Computed values

harmonic transition-state theory on r2SCAN+rVV10//rev-vdW-DF2 run on CH(a) + O(a) → OH(a) + C(a) step at the molybdenum (110) surface (remark: the same calculation in rev-vdW-DF2 missed its lab check on barriers) finished: log10 of the forward rate constant in s⁻¹ (200 °C, per site at unit coverages) = -8.6, log10 of the forward rate constant in s⁻¹ (300 °C, per site at unit coverages) = -4.9, log10 of the forward rate constant in s⁻¹ (400 °C, per site at unit coverages) = -2.2, log10 of the backward rate constant in s⁻¹ (300 °C, per site at unit coverages) = 5.4
harmonic transition-state theory on RPBE//rev-vdW-DF2 run on the reaction IrO(EtCp)* → Ir(EtCp)* + O* on Ir(211) finished: log10 of the forward rate constant in s⁻¹ (200 °C) = 8.6, log10 of the forward rate constant in s⁻¹ (300 °C) = 9.4, log10 of the forward rate constant in s⁻¹ (400 °C) = 9.9, log10 of the backward rate constant in s⁻¹ (300 °C, per site at unit coverages) = 0.5
harmonic transition-state theory on optB88-vdW//rev-vdW-DF2 run on reaction Ru(CH3)Cp(CO)2* → Ru(CH3)(CO)2* + (Cp)* on Ru(0001) (remark: the same calculation in rev-vdW-DF2 missed its lab check on barriers; it probably has a faster way to split; DFT didn't follow the whole path) finished: log10 of the forward rate constant in s⁻¹ (200 °C) = 6.6, log10 of the forward rate constant in s⁻¹ (300 °C) = 7.8, log10 of the forward rate constant in s⁻¹ (400 °C) = 8.7, log10 of the backward rate constant in s⁻¹ (300 °C, per site at unit coverages) = -2.0, log10 of the reaction probability per collision from the gas (300 °C) = 0.0
harmonic transition-state theory on RPBE//rev-vdW-DF2 run on the reaction SiH2N(CH3)2* → N(CH3)2* + SiH2* on Si-terminated Mo5Si3(110) finished: log10 of the forward rate constant in s⁻¹ (200 °C) = 1.8, log10 of the forward rate constant in s⁻¹ (300 °C) = 3.7, log10 of the forward rate constant in s⁻¹ (400 °C) = 5.0, log10 of the backward rate constant in s⁻¹ (300 °C, per site at unit coverages) = 5.5
harmonic transition-state theory on optB88-vdW//rev-vdW-DF2 run on the reaction Al(CH3)3* → Al(CH3)2* + CH3* on Al-terminated θ-CuAl2(001) precovered with 6.8 CH3 per nm², 1.46 nm² cell (remark: the same calculation in rev-vdW-DF2 missed its lab check on clean surfaces' barriers; the surface itself rearranges; the layer rearranges into a higher form than its reference, and a lower one may exist) finished: log10 of the forward rate constant in s⁻¹ (200 °C) = -2.1, log10 of the forward rate constant in s⁻¹ (300 °C) = 0.2, log10 of the forward rate constant in s⁻¹ (400 °C) = 1.7, log10 of the backward rate constant in s⁻¹ (300 °C, per site at unit coverages) = 8.5, log10 of the reaction probability per collision from the gas (300 °C, if the layer doesn't block it) = -11.7
harmonic transition-state theory on rev-vdW-DF2 run on surface decomposition of AlF2* to AlF* + F* on the Al termination of RuAl(100) (remark: this method missed its lab check on barriers) finished: log10 of the forward rate constant in s⁻¹ (200 °C) = 6.8, log10 of the forward rate constant in s⁻¹ (300 °C) = 7.9, log10 of the forward rate constant in s⁻¹ (400 °C) = 8.7, log10 of the backward rate constant in s⁻¹ (300 °C, per site at unit coverages) = 10.9
harmonic transition-state theory on r2SCAN+rVV10//rev-vdW-DF2 run on Mo(HF)NF2* → MoNF2* + HF* on the Mo/N-terminated β-Mo2N(001) surface (remark: the same calculation in rev-vdW-DF2 missed its lab check on barriers) finished: log10 of the forward rate constant in s⁻¹ (200 °C) = 8.6, log10 of the forward rate constant in s⁻¹ (300 °C) = 9.4, log10 of the forward rate constant in s⁻¹ (400 °C) = 10.0
harmonic transition-state theory on r2SCAN+rVV10//rev-vdW-DF2 run on reaction Ni(iPr-dad)* → Ni(CH3CH(CH3)NCHCHNC(CH3)CH3)* + H* on Ni/Si-terminated NiSi(111), iPr-dad: 1,4-diisopropyl-1,4-diazabutadiene (remark: the same calculation in rev-vdW-DF2 missed its lab check on barriers; the barrier may be far too high, as the path may not begin at the reactant's lowest pose) finished: log10 of the forward rate constant in s⁻¹ (200 °C) = 3.7, log10 of the forward rate constant in s⁻¹ (300 °C) = 5.3, log10 of the forward rate constant in s⁻¹ (400 °C) = 6.4, log10 of the backward rate constant in s⁻¹ (300 °C, per site at unit coverages) = 2.8
harmonic transition-state theory on rev-vdW-DF2 run on CCCHO* → CCCO* + H* on Rh(211) (remark: this method missed its lab check on barriers) finished: log10 of the forward rate constant in s⁻¹ (200 °C) = 9.6, log10 of the forward rate constant in s⁻¹ (300 °C) = 10.3, log10 of the forward rate constant in s⁻¹ (400 °C) = 10.7, log10 of the backward rate constant in s⁻¹ (300 °C, per site at unit coverages) = 5.2
harmonic transition-state theory on optB88-vdW//rev-vdW-DF2 run on TiBr4* → TiBr3* + Br* on the Si/Ti-terminated C54-TiSi2(131) surface (lattice parameters a < b < c) (remark: the same calculation in rev-vdW-DF2 missed its lab check on barriers; it probably has a faster way to split) finished: log10 of the forward rate constant in s⁻¹ (200 °C) = 10.3, log10 of the forward rate constant in s⁻¹ (300 °C) = 10.7, log10 of the forward rate constant in s⁻¹ (400 °C) = 11.0, log10 of the backward rate constant in s⁻¹ (300 °C, per site at unit coverages) = 1.6, log10 of the reaction probability per collision from the gas (300 °C) = 0.0
harmonic transition-state theory on optB88-vdW//rev-vdW-DF2 run on elementary step Al(CH3)3* → Al(CH3)2* + CH3* on NiAl(110) with mixed Al/Ni termination (remark: the same calculation in rev-vdW-DF2 missed its lab check on barriers) finished: log10 of the forward rate constant in s⁻¹ (200 °C) = 11.0, log10 of the forward rate constant in s⁻¹ (300 °C) = 11.4, log10 of the forward rate constant in s⁻¹ (400 °C) = 11.6, log10 of the backward rate constant in s⁻¹ (300 °C, per site at unit coverages) = 10.7, log10 of the reaction probability per collision from the gas (300 °C) = 0.0
harmonic transition-state theory on RPBE//rev-vdW-DF2 run on bond scission of adsorbed Ti(CH3)2Cl2 that gives Ti(CH3)Cl2* and CH3* on the Al-terminated (110) surface of Al3Ti (remark: the saddle has no imaginary mode on a rigid slab) finished: log10 of the forward rate constant in s⁻¹ (200 °C) = 9.3, log10 of the forward rate constant in s⁻¹ (300 °C) = 10.2, log10 of the forward rate constant in s⁻¹ (400 °C) = 10.8, log10 of the backward rate constant in s⁻¹ (300 °C, per site at unit coverages) = 9.0
harmonic transition-state theory on r2SCAN+rVV10//rev-vdW-DF2 run on CH3O(a) → HCHO(a) + H(a) on CoSi(100)-Co/Si (remark: the same calculation in rev-vdW-DF2 missed its lab check on barriers; the energy of spin polarization is rev-vdW-DF2's; the slab's lower magnetic state isn't used) finished: log10 of the forward rate constant in s⁻¹ (200 °C) = 6.3, log10 of the forward rate constant in s⁻¹ (300 °C) = 7.4, log10 of the forward rate constant in s⁻¹ (400 °C) = 8.1
harmonic transition-state theory on RPBE//rev-vdW-DF2 run on the reaction HfI2* → HfI* + I* on Si-terminated HfSi(210) (axes b < c < a) finished: log10 of the forward rate constant in s⁻¹ (200 °C) = 2.2, log10 of the forward rate constant in s⁻¹ (300 °C) = 4.0, log10 of the forward rate constant in s⁻¹ (400 °C) = 5.2, log10 of the backward rate constant in s⁻¹ (300 °C, per site at unit coverages) = 12.2
harmonic transition-state theory on rev-vdW-DF2 run on the reaction MoCl* → Mo* + Cl* on Si-terminated tetragonal MoSi2(112) (remark: this method missed its lab check on barriers) finished: log10 of the forward rate constant in s⁻¹ (200 °C) = 1.0, log10 of the forward rate constant in s⁻¹ (300 °C) = 2.9, log10 of the forward rate constant in s⁻¹ (400 °C) = 4.3, log10 of the backward rate constant in s⁻¹ (300 °C, per site at unit coverages) = 8.7
harmonic transition-state theory on r2SCAN+rVV10//rev-vdW-DF2 run on bond scission of adsorbed Ni(CH2CHCH2)2 that gives Ni(CH2CHCH2)* and CH2CHCH2* on the Si-terminated (111) surface of NiSi2 (remark: the same calculation in rev-vdW-DF2 missed its lab check on barriers) finished: log10 of the forward rate constant in s⁻¹ (200 °C) = 11.5, log10 of the forward rate constant in s⁻¹ (300 °C) = 11.9, log10 of the forward rate constant in s⁻¹ (400 °C) = 12.1, log10 of the backward rate constant in s⁻¹ (300 °C, per site at unit coverages) = 7.2, log10 of the reaction probability per collision from the gas (300 °C) = 0.0